With HSE06, we obtain for a 2D sheet of Br$_7$ClPd$_2$Pt$_2$ (remark: doubtful: it includes the strain energy of another functional's geometry) a mixing energy relative to isostructural PdPtCl$_4$ and PdPtBr$_4$ sheets of 0.046 meV per atom.